| crystal | symmetry | case | functional | remark | result |
|---|---|---|---|---|---|
| ordered ZrSnS3.5Se0.5 | P3m1, trigonal | Sb_Sn (site 1 of 2), x_Sb = 16.7% | HSEsol | doubtful: the step to a band edge, which was taken from another method's bands, may not hold here | theoretical energy gap between occupied and unoccupied states 0.000 eV |
| PdPtS2 | Pmmm, orthorhombic | P_S (next to 1 Pd and 3 Pt), x_P = 16.7% | PBEsol | - | theoretical energy gap between occupied and unoccupied states 0.000 eV |
| BAs (boron arsenide) | P-6m2, hexagonal | Ge_As (site 1 of 2), x_Ge = 12.5% | GFN1-xTB (tight binding) | - | theoretical energy gap between occupied and unoccupied states 0.000 eV |
| ordered Sn0.125Ge0.875 | Pmm2, orthorhombic | Sb_Sn, 1/4 substitution | LDA | - | theoretical energy gap between occupied and unoccupied states 0.000 eV |
| ordered GaAs0.5Sb0.5 | P3m1, trigonal | Cd_Ga (next to 3 As and 1 Sb), 1/18 substitution | r²SCAN+D3(BJ) | - | theoretical energy gap between occupied and unoccupied states 0.000 eV |
| As4GaIn5P2 | Pm, monoclinic | Sn_In (site 3 of 5), 1/10 substitution | PBEsol+D3(BJ) | - | theoretical energy gap between occupied and unoccupied states 0.000 eV |
| N2WZr | P3, trigonal | Ti_Zr (3-fold site), 1/9 substitution | PBEsol | - | theoretical energy gap between occupied and unoccupied states 0.000 eV |
| AlAs3BiIn3 | Amm2, orthorhombic | Si_Bi, 1/4 substitution | r2SCAN | - | theoretical energy gap between occupied and unoccupied states 0.000 eV |
| ordered In0.8Ga0.2P0.8As0.2 | Cm, monoclinic | Se_P (site 1 of 4), 1/12 substitution | PBE | - | theoretical energy gap between occupied and unoccupied states 0.000 eV |
| 2H-molybdenum disulphide | P63/mmc, hexagonal | V_Mo^{0}, 24-site supercell | HSE06 | doubtful: the moment doesn't fit the electron count, so bands are partly filled on this k-mesh | theoretical energy gap between occupied and unoccupied states 0.000 eV; total magnetization of the cell 1.5 μ_B; largest atomic spin magnetic moment 0.181 μ_B |
| Sn2SeTe | R-3m | neutral Se vacancy, 28-atom cell | PW91 | - | theoretical energy gap between occupied and unoccupied states 0.000 eV |
| tetragonal zirconium dioxide | - | Sc_Zr, 1/8 substitution | PBE0 | - | theoretical energy gap between occupied and unoccupied states 0.000 eV; total magnetization of the cell 1 μ_B; largest atomic spin magnetic moment 0.083 μ_B |
| marcasite-type ruthenium diantimonide | - | Sb_Ru^{0}, +0.8% biaxial strain in the (001) plane, 24-atom supercell | r2SCAN | - | theoretical energy gap between occupied and unoccupied states 0.000 eV |
| ordered In0.4Ga0.4Al0.2As | Cm, monoclinic | - | PBEsol | - | theoretical energy gap between occupied and unoccupied states 0.000 eV |
| Al2As3Ga5Sb4 | R3m, rhombohedral | Te_Sb (site 1 of 4), x_Te = 8.33% | PBE | - | theoretical energy gap between occupied and unoccupied states 0.000 eV |
| ilmenite nickel(II) titanate | R-3, rhombohedral | Fe_Ni, x_Fe = 25% | LDA+U | not the ground state | theoretical energy gap between occupied and unoccupied states 1.670 eV |